Computed values

With r2SCAN+rVV10 with HSE06 band edges, we obtain for the interface between Ba (110) and Sr-terminated SrHfO3 (101) (orthorhombic perovskite structure) a barrier height ΦBn of 1.13 eV.
With r2SCAN with HSE06 band edges, we obtain for the interface between Nb and ZnO (10-10) (remark: this method failed its lab check) a barrier height ΦBn of -0.19 eV and a barrier height ΦBp of 2.69 eV.